Simulation summary

GGA-PBEsol run on BiSb₃Te₆, two-dimensional structure, strained +0.5% along both in-plane axes finished: electron affinity = 4.41 eV
GGA-PBEsol run on Sn₃Si₃C₄Ge₂ (Cm), biaxially strained by +1% in the (001) plane finished: longest distance from Ge to its first shell of neighbours = 2.606 Å, strain normal to the (001) plane = -0.767 %
GGA-PBE run on VNiNa₂O₄ (C2/m) finished: formation energy = -1.70 eV/atom
TPSS run on 1T-niobium ditelluride (P3̄m1) (remark: doubtful: it includes the strain energy of another functional's geometry) finished: formation energy = -0.41 eV/atom
GFN1-xTB (tight binding) run on GaInPAs (P3m1), at 3 GPa finished: volume = 23.4 Å³/atom
PET-OMat-S (machine-learned potential) run on Mg₂LaGe₂ (P3̄m1) finished: formation energy = -0.50 eV/atom
GGA-PBE run on AlTaO₄ (aluminum tantalate) (Cmc2₁), uniaxial strain ε = -3% along [001] finished: longest distance from O to its first shell of neighbours = 2.014 Å, mean transverse strain = 0.649 %
PBE+U run on Al₄NiGd (Cmcm) finished: volume = 17.5 Å³/atom
GGA-PBEsol run on CoNiB (Ima2), +0.8% biaxial strain in the (001) plane finished: volume = 8.5 Å³/atom
GGA-PBEsol run on YLuO₃ (P3m1) finished: volume = 12.7 Å³/atom
HSE run on SrTiO₃ (STO) (P4mm), biaxially strained by +1.6% in the (001) plane finished: calculated band gap = 3.25 eV; vs expt.: unstrained SrTiO3 (perovskite): band gap = 3.2 eV (approximate value)
PBE+D3(BJ) run on YLiNCl (R3m) finished: calculated smallest direct gap = 3.471 eV